Calculated properties

When orthorhombic CdP2 (Pna2_1) (under an applied pressure of 2 GPa) is calculated with TASK, the electron band mass is 0.54 m₀. We ran MACE-MPA-0 (machine-learned potential) on tetragonal Li2MnCl4 (I-42m) and found that its volume is 25.7 Å^3/atom. When rhombohedral NiLa2MnO6 (R-3) is calculated with MACE-MPA-0 (machine-learned potential), the volume is 12.1 Å^3/atom. When monoclinic Zn4Pd6SnPb (C2/m) is calculated with HSE06, the computed E_gap is 0.00 eV.